Relaxed structures from a DFT study of Ca on Al's site next to Zn on Al's site in AlN (P63mc)

They can include metastable forms and reference structures, such as a clean host or a free molecule. Learned potentials proposed many of the starting structures, and made any amorphous part.

A periodic cell (Al148CaN150Zn, charge +1, net moment 1 μB), relaxed in r2SCAN:
300
Lattice="15.5355 0 0 -7.7677 13.4541 0 0 0 14.9367" pbc="T T T"
Al -0.001 1.794 0.003
Al 3.104 1.794 0.003
Al 6.212 1.79 0.005
Al 9.319 1.789 0.005
Al 12.426 1.789 0.005
Al -1.552 4.482 0.006
Al 1.552 4.483 0.003
Al 4.655 4.482 0.005
Al 7.761 4.481 0.016
Al 10.876 4.479 0.019
Al -3.104 7.173 0.019
Al 0.001 7.177 0.005
Al 3.102 7.177 0.005
Al 6.207 7.173 0.016
Al -4.662 9.871 0.019
Al -1.552 9.868 0.005
Al 1.552 9.867 0.003
Al 4.655 9.868 0.005
Al 7.763 9.872 0.019
Al -6.217 12.561 0.006
Al -3.106 12.559 0.005
Al -0.001 12.556 0.003
Al 3.104 12.556 0.003
Al 6.208 12.559 0.005
N -0.001 1.794 1.9
N 3.106 1.795 1.9
N 6.214 1.793 1.901
N 9.32 1.79 1.9
N 12.427 1.791 1.9
N -1.552 4.483 1.901
N 1.553 4.484 1.9
N 4.658 4.484 1.901
N 7.766 4.485 1.914
N 10.875 4.483 1.915
N -3.106 7.175 1.916
N 0.002 7.177 1.9
N 3.105 7.177 1.901
N 6.213 7.175 1.914
N 9.32 7.176 1.908
N -4.661 9.869 1.916
N -1.551 9.869 1.9
N 1.553 9.867 1.901
N 4.656 9.868 1.9
N 7.766 9.869 1.915
N -6.216 12.561 1.9
N -3.105 12.559 1.9
N 0 12.557 1.901
N 3.105 12.557 1.9
N 6.21 12.558 1.9
Al 1.553 0.901 2.49
Al 4.66 0.9 2.489
Al 7.766 0.896 2.492
Al 10.873 0.895 2.49
Al 13.981 0.898 2.488
Al 0.002 3.587 2.49
Al 3.106 3.588 2.492
Al 6.209 3.586 2.491
Al 9.318 3.581 2.488
Al 12.433 3.583 2.487
Al -1.546 6.275 2.486
Al 1.555 6.278 2.489
Al 4.656 6.277 2.491
Al 7.769 6.28 2.505
Al 10.871 6.28 2.496
Al -3.1 8.974 2.485
Al 0.002 8.971 2.49
Al 3.105 8.97 2.492
Al 6.206 8.972 2.488
Al 9.319 8.967 2.496
Al -4.661 11.67 2.486
Al -1.552 11.663 2.49
Al 1.552 11.661 2.491
Al 4.657 11.661 2.49
Al 7.765 11.668 2.487
N 1.553 0.901 4.388
N 4.659 0.9 4.386
N 7.767 0.896 4.391
N 10.875 0.895 4.388
N 13.983 0.899 4.386
N 0.003 3.587 4.388
N 3.106 3.588 4.39
N 6.207 3.585 4.385
N 9.323 3.578 4.38
N 12.438 3.582 4.384
N -1.541 6.274 4.382
N 1.555 6.277 4.386
N 4.654 6.275 4.385
N 7.774 6.283 4.421
N 10.878 6.279 4.41
N -3.097 8.976 4.381
N 0.002 8.971 4.389
N 3.106 8.971 4.391
N 6.205 8.977 4.38
N 9.322 8.973 4.41
N -4.66 11.675 4.381
N -1.552 11.663 4.389
N 1.553 11.661 4.39
N 4.658 11.663 4.388
N 7.766 11.673 4.384
Al 10.877 4.463 4.949
Al -3.084 7.183 4.946
Al -4.644 9.884 4.946
Al 7.75 9.88 4.948
Al 0 1.795 4.975
Al 3.107 1.796 4.976
Al 6.212 1.792 4.977
Al 9.321 1.787 4.981
Al 12.429 1.788 4.972
Al -1.548 4.481 4.971
Al 1.555 4.485 4.976
Al 4.659 4.485 4.98
Al 7.767 4.468 4.976
Al 0.008 7.177 4.971
Al 3.104 7.176 4.977
Al 6.199 7.184 4.976
Al 9.329 7.181 5.011
Al -1.545 9.872 4.976
Al 1.554 9.868 4.978
Al 4.654 9.871 4.981
Al -6.215 12.565 4.971
Al -3.103 12.565 4.971
Al 0.001 12.558 4.978
Al 3.105 12.557 4.978
Al 6.209 12.562 4.972
N 10.884 4.45 6.847
N -3.053 7.189 6.843
N -4.623 9.907 6.843
N 7.741 9.893 6.847
N -0.002 1.794 6.877
N 3.104 1.794 6.878
N 6.205 1.773 6.874
N 9.33 1.773 6.882
N 12.43 1.784 6.874
N 7.769 4.355 6.853
N -1.551 4.482 6.875
N 1.551 4.484 6.878
N 4.656 4.483 6.882
N 0.009 7.18 6.871
N 3.084 7.179 6.874
N 6.102 7.243 6.853
N -1.546 9.871 6.879
N 1.551 9.869 6.879
N 4.646 9.886 6.882
N -6.215 12.562 6.875
N -3.1 12.564 6.871
N 0.001 12.555 6.879
N 3.104 12.556 6.879
N 6.206 12.565 6.874
N 9.425 7.236 6.955
Al 10.959 6.243 7.341
Al 9.331 9.061 7.341
Zn 7.716 6.25 7.387
Al -3.097 8.976 7.444
Al 1.552 0.903 7.464
Al 4.656 0.896 7.463
Al 7.765 0.894 7.463
Al 10.878 0.888 7.465
Al 13.983 0.898 7.461
Al 0.004 3.584 7.464
Al 3.103 3.586 7.467
Al 6.199 3.564 7.465
Al 9.326 3.564 7.46
Al 12.441 3.57 7.451
Al -1.525 6.275 7.451
Al 1.55 6.276 7.463
Al 4.632 6.279 7.465
Al 0.005 8.97 7.462
Al 3.102 8.97 7.463
Al 6.195 8.987 7.46
Al -4.651 11.688 7.451
Al -1.551 11.665 7.462
Al 1.553 11.661 7.465
Al 4.654 11.669 7.465
Al 7.758 11.681 7.451
N 11.206 6.087 9.245
N 9.321 9.353 9.245
N 1.549 0.903 9.366
N 4.648 0.89 9.365
N 7.763 0.89 9.369
N 10.875 0.892 9.37
N 13.983 0.899 9.364
N 6.167 3.529 9.367
N 0.002 3.582 9.366
N 3.094 3.581 9.368
N 9.32 3.585 9.375
N 12.456 3.552 9.357
N 7.462 6.103 9.377
N -1.509 6.267 9.357
N 1.54 6.272 9.365
N 4.586 6.269 9.367
N -3.119 8.964 9.363
N -0.003 8.969 9.368
N 3.098 8.97 9.369
N 6.21 8.971 9.375
N -4.649 11.706 9.357
N -1.556 11.659 9.368
N 1.551 11.659 9.367
N 4.656 11.664 9.37
N 7.75 11.704 9.357
Ca 9.331 7.183 9.718
Al 0 1.795 9.959
Al 3.101 1.794 9.959
Al 6.198 1.761 9.966
Al 9.317 1.773 9.961
Al 12.432 1.766 9.966
Al 7.711 4.372 9.984
Al 10.904 4.376 9.991
Al -1.539 4.473 9.96
Al 1.55 4.481 9.959
Al 4.642 4.475 9.958
Al -2.997 7.194 9.99
Al 0.022 7.182 9.967
Al 3.07 7.18 9.966
Al 6.087 7.184 9.984
Al -1.542 9.874 9.958
Al 1.55 9.871 9.959
Al 4.64 9.875 9.961
Al 7.688 9.948 9.991
Al -4.591 9.954 9.99
Al -6.218 12.577 9.96
Al -3.091 12.574 9.967
Al 0.002 12.553 9.959
Al 3.099 12.554 9.961
Al 6.191 12.576 9.966
N -0.004 1.793 11.858
N 3.104 1.791 11.858
N 6.209 1.785 11.864
N 9.319 1.792 11.86
N 12.426 1.792 11.861
N -1.557 4.484 11.858
N 1.549 4.485 11.858
N 4.656 4.483 11.86
N 7.761 4.471 11.872
N 10.875 4.48 11.867
N -3.106 7.175 11.865
N -0.004 7.176 11.862
N 3.096 7.177 11.864
N 6.198 7.178 11.872
N -4.662 9.869 11.865
N -1.561 9.863 11.856
N 1.548 9.866 11.857
N 4.657 9.866 11.86
N 7.763 9.87 11.867
N -6.217 12.556 11.858
N -3.11 12.555 11.862
N -0.003 12.554 11.857
N 3.103 12.556 11.859
N 6.21 12.558 11.861
N 9.319 7.175 11.993
Al 3.101 3.585 12.45
Al 1.551 0.899 12.45
Al 4.655 0.896 12.456
Al 7.764 0.892 12.453
Al 10.871 0.893 12.453
Al 13.981 0.897 12.455
Al 0 3.585 12.45
Al 6.2 3.578 12.461
Al 9.317 3.581 12.466
Al 12.434 3.582 12.463
Al -1.549 6.272 12.464
Al 1.549 6.275 12.456
Al 4.644 6.272 12.461
Al 7.758 6.274 12.472
Al 10.871 6.276 12.484
Al -3.107 8.97 12.468
Al -0.002 8.97 12.452
Al 3.1 8.97 12.453
Al 6.205 8.971 12.466
Al 9.317 8.968 12.484
Al -4.664 11.669 12.464
Al -1.554 11.66 12.452
Al 1.55 11.659 12.451
Al 4.655 11.661 12.453
Al 7.764 11.669 12.463
N 1.551 0.897 14.347
N 7.766 0.895 14.349
N 10.873 0.896 14.349
N 13.98 0.897 14.35
N -0.002 3.587 14.347
N 3.104 3.587 14.347
N -0.002 8.97 14.348
N 3.104 8.97 14.349
N -1.555 11.659 14.348
N 1.551 11.66 14.348
N 4.658 11.66 14.349
N 4.657 0.896 14.351
N 6.21 3.584 14.355
N 9.32 3.588 14.36
N 12.428 3.585 14.355
N -1.554 6.278 14.356
N 1.55 6.277 14.351
N 4.654 6.278 14.355
N 7.752 6.27 14.371
N 10.886 6.27 14.378
N -3.111 8.968 14.36
N 6.213 8.97 14.36
N 9.319 8.985 14.378
N -4.662 11.662 14.356
N 7.764 11.662 14.355
Al 9.316 7.174 14.931

A periodic cell (Al148CaN150Zn, net moment 2 μB), relaxed in r2SCAN:
300
Lattice="15.5355 0 0 -7.7677 13.4541 0 0 0 14.9367" pbc="T T T"
Al 0 1.793 0.002
Al 3.105 1.794 0.002
Al 6.212 1.789 0.005
Al 9.319 1.789 0.005
Al 12.427 1.789 0.005
Al -1.552 4.482 0.004
Al 1.553 4.483 0.002
Al 4.656 4.483 0.005
Al 7.761 4.481 0.017
Al 10.878 4.479 0.019
Al -3.104 7.174 0.017
Al 0.001 7.177 0.003
Al 3.102 7.177 0.004
Al 6.207 7.174 0.014
Al -4.663 9.87 0.01
Al -1.554 9.867 0.001
Al 1.552 9.867 0.003
Al 4.657 9.867 0.002
Al 7.765 9.871 0.011
Al -6.216 12.559 0.001
Al -3.108 12.557 0.001
Al -0.001 12.556 0.003
Al 3.105 12.555 0.003
Al 6.211 12.557 0.002
N 0 1.794 1.9
N 3.106 1.794 1.9
N 6.214 1.791 1.901
N 9.32 1.788 1.9
N 12.428 1.79 1.901
N -1.551 4.482 1.9
N 1.553 4.484 1.9
N 4.657 4.483 1.9
N 7.766 4.483 1.913
N 10.877 4.481 1.914
N -3.103 7.176 1.913
N 0.002 7.177 1.899
N 3.105 7.177 1.9
N 6.211 7.175 1.911
N 9.321 7.175 1.897
N -4.659 9.869 1.908
N -1.55 9.868 1.898
N 1.553 9.867 1.901
N 4.655 9.868 1.898
N 7.765 9.87 1.907
N -6.215 12.56 1.897
N -3.106 12.558 1.899
N 0 12.557 1.901
N 3.105 12.556 1.901
N 6.211 12.558 1.899
Al 1.554 0.897 2.49
Al 4.66 0.897 2.489
Al 7.767 0.896 2.493
Al 10.874 0.894 2.491
Al 13.983 0.895 2.489
Al 0.003 3.586 2.491
Al 3.107 3.587 2.493
Al 6.21 3.586 2.491
Al 9.319 3.581 2.488
Al 12.433 3.583 2.488
Al -1.547 6.276 2.486
Al 1.555 6.278 2.489
Al 4.657 6.277 2.491
Al 7.771 6.282 2.501
Al 10.869 6.281 2.493
Al -3.103 8.974 2.486
Al 0.001 8.971 2.49
Al 3.106 8.97 2.492
Al 6.209 8.972 2.487
Al 9.32 8.965 2.49
Al -4.661 11.666 2.486
Al -1.553 11.661 2.489
Al 1.553 11.66 2.492
Al 4.659 11.66 2.49
Al 7.767 11.664 2.487
N 1.554 0.899 4.389
N 4.659 0.898 4.386
N 7.768 0.896 4.391
N 10.875 0.894 4.388
N 13.984 0.897 4.386
N 0.004 3.586 4.389
N 3.106 3.587 4.391
N 6.206 3.584 4.382
N 9.324 3.576 4.377
N 12.439 3.581 4.383
N -1.541 6.273 4.381
N 1.555 6.277 4.386
N 4.653 6.274 4.382
N 7.775 6.283 4.411
N 10.878 6.278 4.403
N -3.098 8.976 4.378
N 0.002 8.97 4.389
N 3.106 8.97 4.39
N 6.207 8.978 4.375
N 9.322 8.972 4.396
N -4.66 11.671 4.38
N -1.552 11.662 4.388
N 1.553 11.66 4.391
N 4.659 11.662 4.387
N 7.768 11.67 4.382
Al 10.876 4.467 4.949
Al -3.087 7.183 4.949
Al 0.001 1.793 4.977
Al 3.108 1.794 4.979
Al 6.212 1.793 4.979
Al 9.322 1.789 4.982
Al 12.43 1.787 4.974
Al -1.548 4.482 4.973
Al 1.556 4.485 4.978
Al 4.661 4.485 4.98
Al 7.767 4.471 4.977
Al 0.007 7.176 4.974
Al 3.107 7.175 4.979
Al 6.202 7.185 4.978
Al 9.328 7.185 5.019
Al -4.651 9.878 4.959
Al -1.549 9.87 4.978
Al 1.555 9.867 4.98
Al 4.659 9.869 4.982
Al 7.756 9.874 4.959
Al -6.214 12.559 4.977
Al -3.106 12.561 4.975
Al 0 12.558 4.98
Al 3.107 12.556 4.979
Al 6.213 12.558 4.975
N 7.769 4.353 6.844
N 10.886 4.448 6.844
N -3.052 7.188 6.842
N 6.101 7.243 6.843
N -4.626 9.903 6.847
N 7.744 9.889 6.848
N 0 1.793 6.878
N 3.105 1.793 6.879
N 6.204 1.773 6.875
N 9.331 1.773 6.883
N 12.432 1.783 6.873
N -1.549 4.482 6.877
N 1.552 4.484 6.879
N 4.657 4.483 6.882
N 0.01 7.179 6.872
N 3.084 7.178 6.876
N 9.43 7.236 6.939
N -1.546 9.871 6.879
N 1.552 9.869 6.88
N 4.647 9.886 6.882
N -6.215 12.561 6.878
N -3.101 12.563 6.872
N 0.001 12.555 6.88
N 3.105 12.556 6.879
N 6.208 12.564 6.873
Al 10.955 6.247 7.35
Zn 7.731 6.26 7.395
Al 9.332 9.058 7.418
Al 1.553 0.899 7.468
Al 4.657 0.894 7.467
Al 7.765 0.895 7.464
Al 10.879 0.888 7.466
Al 13.985 0.895 7.464
Al 0.005 3.584 7.467
Al 3.106 3.587 7.468
Al 6.207 3.568 7.463
Al 9.323 3.57 7.457
Al 12.44 3.571 7.453
Al -1.528 6.276 7.454
Al 1.551 6.277 7.465
Al 4.641 6.284 7.463
Al -3.104 8.976 7.45
Al 0.003 8.971 7.465
Al 3.106 8.97 7.465
Al 6.203 8.981 7.462
Al -4.652 11.679 7.465
Al -1.553 11.664 7.465
Al 1.553 11.66 7.466
Al 4.657 11.667 7.467
Al 7.76 11.672 7.464
N 11.211 6.075 9.242
N 9.313 9.269 9.273
N 1.551 0.904 9.368
N 4.653 0.894 9.368
N 7.765 0.892 9.37
N 10.875 0.892 9.372
N 13.983 0.901 9.366
N 6.172 3.533 9.367
N 12.462 3.544 9.359
N 0.005 3.583 9.368
N 3.098 3.583 9.37
N 9.323 3.585 9.376
N 7.445 6.092 9.37
N -1.505 6.268 9.36
N 1.544 6.274 9.367
N 4.593 6.271 9.367
N -3.116 8.967 9.364
N -0.003 8.971 9.369
N 3.1 8.972 9.371
N 6.209 8.977 9.376
N -4.64 11.71 9.365
N -1.554 11.662 9.369
N 1.551 11.66 9.368
N 4.654 11.667 9.371
N 7.741 11.712 9.365
Ca 9.339 7.144 9.744
Al 0.001 1.793 9.958
Al 3.104 1.793 9.958
Al 6.199 1.763 9.965
Al 9.319 1.776 9.961
Al 12.435 1.764 9.967
Al 7.715 4.373 9.991
Al 10.912 4.38 9.986
Al -1.539 4.474 9.958
Al 1.553 4.482 9.958
Al 4.647 4.479 9.957
Al -3.007 7.193 9.981
Al 0.021 7.183 9.966
Al 3.075 7.181 9.964
Al 6.095 7.195 9.988
Al -4.647 9.931 9.961
Al -1.553 9.873 9.956
Al 1.55 9.871 9.958
Al 4.65 9.876 9.96
Al 7.74 9.928 9.963
Al -6.217 12.567 9.954
Al -3.097 12.571 9.965
Al 0 12.553 9.959
Al 3.1 12.553 9.961
Al 6.198 12.572 9.965
N -0.003 1.793 11.859
N 3.105 1.793 11.859
N 6.21 1.786 11.864
N 9.32 1.791 11.861
N 12.427 1.791 11.863
N -1.556 4.484 11.858
N 1.55 4.485 11.859
N 4.657 4.484 11.861
N 7.763 4.467 11.878
N 10.877 4.477 11.867
N -3.107 7.173 11.863
N -0.003 7.176 11.862
N 3.097 7.177 11.864
N 6.197 7.181 11.877
N -4.662 9.87 11.86
N -1.559 9.864 11.857
N 1.549 9.867 11.858
N 4.655 9.869 11.861
N 7.762 9.873 11.863
N -6.217 12.558 11.857
N -3.107 12.557 11.864
N -0.002 12.555 11.858
N 3.102 12.556 11.86
N 6.207 12.561 11.864
N 9.317 7.165 12.016
Al 1.552 0.897 12.448
Al 0.001 3.586 12.449
Al 3.103 3.586 12.449
Al 4.656 0.895 12.455
Al 7.765 0.893 12.452
Al 10.872 0.893 12.453
Al 13.982 0.896 12.455
Al 6.202 3.579 12.462
Al 9.319 3.582 12.466
Al 12.434 3.582 12.462
Al -1.551 6.275 12.459
Al 1.55 6.277 12.455
Al 4.648 6.275 12.461
Al 7.761 6.275 12.477
Al 10.869 6.277 12.487
Al -3.115 8.972 12.456
Al -0.003 8.971 12.45
Al 3.102 8.971 12.451
Al 6.212 8.976 12.458
Al 9.316 8.964 12.469
Al -4.664 11.663 12.452
Al -1.555 11.659 12.45
Al 1.55 11.659 12.451
Al 4.656 11.661 12.452
Al 7.765 11.664 12.453
N 1.552 0.898 14.346
N 7.766 0.895 14.349
N 10.873 0.895 14.35
N -0.001 3.587 14.347
N 3.104 3.587 14.347
N -0.002 8.97 14.348
N 3.103 8.97 14.348
N -1.554 11.659 14.348
N 1.551 11.66 14.349
N 4.657 11.661 14.349
N 4.658 0.896 14.351
N 13.981 0.897 14.351
N 6.209 3.582 14.357
N 9.321 3.587 14.361
N 12.43 3.583 14.355
N -1.552 6.277 14.354
N 1.551 6.277 14.351
N 4.652 6.277 14.356
N 7.746 6.266 14.376
N 10.892 6.266 14.381
N -3.11 8.967 14.354
N 6.212 8.97 14.357
N 9.319 8.987 14.372
N -4.661 11.663 14.351
N 7.764 11.664 14.351
Al 9.317 7.174 14.917

A periodic cell (Al148CaN150Zn, charge -1, net moment 1 μB), relaxed in r2SCAN:
300
Lattice="15.5355 0 0 -7.7677 13.4541 0 0 0 14.9367" pbc="T T T"
Al -0.001 1.794 0.001
Al 3.104 1.794 0.001
Al 6.211 1.789 0.004
Al 9.32 1.792 0.002
Al 12.427 1.792 0.001
Al -1.554 4.484 -0.001
Al 1.551 4.484 0.001
Al 4.655 4.482 0.005
Al 7.761 4.477 0.017
Al 10.879 4.481 0.01
Al -3.104 7.174 0.007
Al -0.001 7.176 0
Al 3.1 7.177 0.004
Al 6.204 7.175 0.017
Al -4.661 9.871 0.007
Al 1.551 9.867 0.003
Al 4.657 9.868 0.002
Al 7.766 9.874 0.01
Al -6.216 12.559 -0.001
Al -3.108 12.557 0
Al -0.001 12.556 0.003
Al 3.105 12.557 0.003
Al 6.212 12.559 0.001
N -0.001 1.794 1.9
N 3.105 1.794 1.9
N 6.213 1.79 1.9
N 9.32 1.788 1.897
N 12.427 1.792 1.899
N -1.552 4.483 1.896
N 1.552 4.484 1.9
N 4.655 4.483 1.898
N 7.765 4.48 1.911
N 10.876 4.479 1.905
N -3.103 7.177 1.904
N 0.001 7.177 1.898
N 3.102 7.178 1.9
N 6.207 7.177 1.911
N 9.319 7.175 1.883
N -4.658 9.871 1.904
N -1.551 9.869 1.896
N 1.552 9.868 1.901
N 4.654 9.869 1.897
N 7.763 9.872 1.905
N -6.216 12.561 1.896
N -3.106 12.558 1.898
N 0 12.557 1.901
N 3.105 12.557 1.901
N 6.211 12.559 1.899
Al 1.552 0.897 2.491
Al 4.659 0.897 2.49
Al 7.767 0.897 2.493
Al 10.873 0.897 2.491
Al 13.981 0.897 2.489
Al -0.001 3.588 2.491
Al 3.105 3.587 2.493
Al 6.209 3.586 2.491
Al 9.321 3.583 2.488
Al 12.43 3.586 2.489
Al -1.552 6.277 2.486
Al 1.551 6.279 2.49
Al 4.655 6.277 2.491
Al 7.773 6.282 2.496
Al 10.868 6.282 2.484
Al -3.105 8.972 2.485
Al -0.001 8.97 2.49
Al 3.106 8.97 2.493
Al 6.209 8.973 2.488
Al 9.32 8.963 2.484
Al -4.662 11.664 2.486
Al -1.554 11.66 2.49
Al 1.552 11.66 2.492
Al 4.659 11.661 2.491
Al 7.767 11.664 2.489
N 1.552 0.899 4.389
N 4.657 0.897 4.386
N 7.767 0.896 4.391
N 10.875 0.895 4.388
N 13.982 0.898 4.386
N 0 3.587 4.389
N 3.103 3.586 4.391
N 6.202 3.582 4.379
N 9.325 3.577 4.373
N 12.436 3.584 4.382
N -1.546 6.274 4.379
N 1.551 6.277 4.386
N 4.649 6.273 4.379
N 7.772 6.282 4.401
N 10.877 6.279 4.385
N -3.1 8.974 4.376
N 0.001 8.971 4.388
N 3.106 8.971 4.391
N 6.207 8.98 4.373
N 9.321 8.972 4.385
N -4.661 11.671 4.379
N -1.553 11.662 4.388
N 1.553 11.661 4.391
N 4.658 11.663 4.388
N 7.767 11.67 4.382
Al -0.001 1.794 4.98
Al 3.106 1.794 4.98
Al 6.211 1.793 4.981
Al 9.322 1.795 4.984
Al 12.428 1.793 4.978
Al -1.554 4.485 4.98
Al 1.552 4.485 4.98
Al 4.66 4.485 4.98
Al 7.768 4.472 4.975
Al 10.874 4.478 4.963
Al -3.099 7.179 4.962
Al 0 7.175 4.978
Al 3.104 7.175 4.98
Al 6.202 7.184 4.975
Al 9.331 7.182 5.021
Al -4.654 9.873 4.962
Al -1.553 9.867 4.98
Al 1.553 9.866 4.982
Al 4.661 9.868 4.984
Al 7.76 9.87 4.963
Al -6.215 12.558 4.98
Al -3.108 12.559 4.978
Al -0.001 12.558 4.982
Al 3.107 12.558 4.981
Al 6.213 12.559 4.978
N 7.765 4.348 6.834
N 10.881 4.456 6.848
N -3.061 7.188 6.844
N 6.094 7.243 6.834
N -4.628 9.901 6.844
N 7.745 9.887 6.848
N -0.001 1.794 6.879
N 3.103 1.793 6.88
N 6.202 1.77 6.876
N 9.331 1.773 6.883
N 12.431 1.787 6.874
N -1.552 4.484 6.88
N 1.55 4.484 6.88
N 4.654 4.482 6.881
N 0.005 7.179 6.873
N 3.08 7.178 6.876
N 9.423 7.235 6.917
N -1.546 9.871 6.878
N 1.552 9.869 6.88
N 4.647 9.887 6.883
N -6.215 12.561 6.88
N -3.103 12.561 6.873
N 0.001 12.555 6.88
N 3.105 12.557 6.879
N 6.208 12.565 6.874
Zn 7.737 6.262 7.395
Al 10.944 6.254 7.44
Al 9.334 9.043 7.44
Al 1.551 0.898 7.471
Al 4.656 0.891 7.468
Al 7.767 0.897 7.466
Al 10.88 0.892 7.469
Al 13.981 0.898 7.469
Al -0.002 3.586 7.471
Al 3.104 3.587 7.47
Al 6.21 3.569 7.46
Al 9.323 3.58 7.459
Al 12.43 3.58 7.469
Al -1.542 6.281 7.471
Al 1.545 6.278 7.468
Al 4.642 6.285 7.46
Al -3.108 8.97 7.457
Al 0 8.969 7.467
Al 3.106 8.97 7.466
Al 6.207 8.977 7.459
Al -4.653 11.671 7.471
Al -1.554 11.662 7.467
Al 1.553 11.661 7.467
Al 4.658 11.668 7.469
Al 7.761 11.667 7.469
N 7.391 6.062 9.35
N 11.121 6.135 9.277
N 9.32 9.256 9.277
N 1.55 0.904 9.37
N 4.653 0.893 9.369
N 7.768 0.892 9.372
N 10.877 0.89 9.372
N 13.982 0.898 9.369
N 6.168 3.528 9.366
N 12.46 3.536 9.367
N 0.004 3.583 9.37
N 3.096 3.582 9.371
N 9.324 3.585 9.376
N -1.497 6.276 9.369
N 1.546 6.275 9.369
N 4.585 6.27 9.366
N -3.108 8.97 9.365
N 0.003 8.973 9.371
N 3.103 8.974 9.372
N 6.213 8.975 9.376
N -4.635 11.712 9.369
N -1.55 11.663 9.371
N 1.553 11.661 9.369
N 4.655 11.667 9.372
N 7.738 11.715 9.367
Ca 9.249 7.134 9.801
Al -3.063 7.157 9.949
Al -4.655 9.916 9.949
Al -0.002 1.793 9.957
Al 3.103 1.792 9.957
Al 6.2 1.76 9.964
Al 9.327 1.786 9.959
Al 12.436 1.775 9.964
Al 7.719 4.361 9.989
Al -1.55 4.483 9.951
Al 1.549 4.484 9.957
Al 4.647 4.478 9.956
Al 10.925 4.451 9.953
Al 0.013 7.18 9.964
Al 3.07 7.182 9.964
Al 6.082 7.196 9.989
Al -1.557 9.865 9.955
Al 1.551 9.871 9.958
Al 4.656 9.877 9.959
Al 7.763 9.928 9.953
Al -6.215 12.562 9.951
Al -3.097 12.567 9.964
Al 0.002 12.554 9.958
Al 3.103 12.556 9.961
Al 6.201 12.574 9.964
N -0.002 1.794 11.86
N 3.106 1.793 11.86
N 6.211 1.786 11.865
N 9.321 1.79 11.861
N 12.428 1.788 11.866
N -1.554 4.484 11.858
N 1.551 4.486 11.86
N 4.657 4.484 11.861
N 7.761 4.466 11.879
N 10.879 4.477 11.862
N -3.104 7.174 11.86
N 0.002 7.179 11.865
N 3.097 7.178 11.865
N 6.194 7.181 11.879
N -4.661 9.871 11.86
N -1.555 9.867 11.858
N 1.551 9.868 11.86
N 4.656 9.869 11.861
N 7.762 9.875 11.863
N -6.216 12.559 11.858
N -3.104 12.559 11.865
N 0 12.555 11.86
N 3.103 12.556 11.861
N 6.208 12.561 11.866
N 9.306 7.168 12.068
Al 1.551 0.896 12.446
Al -0.003 3.588 12.446
Al 3.102 3.586 12.447
Al 12.429 3.586 12.449
Al -1.556 6.279 12.447
Al -3.115 8.966 12.443
Al -0.003 8.971 12.448
Al -4.662 11.659 12.447
Al -1.555 11.658 12.448
Al 7.766 11.664 12.449
Al 4.656 0.894 12.453
Al 7.767 0.894 12.45
Al 10.874 0.895 12.451
Al 13.981 0.898 12.453
Al 6.204 3.578 12.461
Al 9.328 3.587 12.456
Al 1.548 6.278 12.453
Al 4.647 6.276 12.461
Al 7.754 6.272 12.493
Al 10.872 6.278 12.472
Al 3.104 8.972 12.45
Al 6.216 8.977 12.456
Al 9.318 8.969 12.472
Al 1.551 11.66 12.45
Al 4.658 11.662 12.451
N 1.552 0.899 14.346
N 7.766 0.895 14.349
N 10.873 0.895 14.349
N 0 3.587 14.346
N 3.103 3.586 14.347
N 12.431 3.582 14.35
N -1.55 6.278 14.349
N -3.109 8.969 14.349
N 0 8.971 14.348
N 3.104 8.97 14.349
N -4.66 11.666 14.349
N -1.553 11.661 14.348
N 1.552 11.66 14.349
N 4.657 11.661 14.349
N 7.763 11.667 14.35
N 4.657 0.897 14.351
N 13.982 0.898 14.351
N 6.206 3.58 14.356
N 9.32 3.586 14.357
N 1.551 6.277 14.351
N 4.649 6.277 14.356
N 7.736 6.261 14.386
N 10.896 6.264 14.377
N 6.211 8.971 14.357
N 9.319 8.996 14.377
Al 9.318 7.175 14.897
Al -1.556 9.866 14.935
